| formula | symmetry | theory | formation enthalpy [eV per atom] |
|---|---|---|---|
| YSc2N3 | I4/mmm | PET-OMAD-S (machine-learned potential) | -1.96 |